Crystal & Symmetry & System & Method & Result \\
\hline
CdInPSe & R3m & Ca incorporated on the In sublattice (CaIn) & the study of a defect (r2SCAN+rVV10, against HSE06's band edges, with one trapped carrier's self-interaction removed) & defect's formation energy in mid-gap, under the growth that favours it 2.28 eV \\
In$_{3}$GaO$_{6}$ & Ia$\bar{3}$ & Pd interstitial (Pd$_{i}$) & the study of a defect (r2SCAN, against HSE06's band edges) & defect's formation energy in mid-gap, under the growth that favours it 2.25 eV; interstitial's formation energy in mid-gap, from its element 2.25 eV \\
MgTa$_{2}$O$_{6}$ & P4$_{2}$/mnm & Mg vacancy (VMg) & the study of a defect (r2SCAN, against HSE06's band edges) & defect's formation energy in mid-gap, under the growth that favours it 1.12 eV \\
HgZn3Se4 & Pmn21 & Au on Zn's site & the study of a defect (r2SCAN+rVV10, against HSE06's band edges, with one trapped carrier's self-interaction removed) & defect's formation energy in mid-gap, under the growth that favours it 1.00 eV \\